Computed values

Within r²SCAN, MgO<sub>32</sub>Si<sub>16</sub> (space group P2/m, monoclinic) is found to have a shear modulus of 21.2 GPa, a Young's modulus of 46.8 GPa, a Poisson ratio of 0.10, a density of 1.98 g/cm³, a hydrostatic bulk modulus of 18.4 GPa and a universal anisotropy index of 7.8.
Within r²SCAN, Rh<sub>2</sub>PdZn<sub>9</sub> intermetallic (space group P4/mmm, tetragonal) is found to have a unscreened plasma energy of free electrons of 5.99 eV, a least unscreened plasma energy over polarisations of 5.19 eV, a lowest plasmon of 14.34 eV, a plasmonic quality −ε1/ε2 at 633 nm of 1.2, a sunlight absorbed by an opaque piece of 29 % and a daylight through a 10 nm film of 49 %.